Computed values

* Sb2SeCl (space group R-3m), temperature: 300: a constant relaxation time in r2SCAN with spin-orbit coupling S (undoped, T = 300 K) -61 μV/K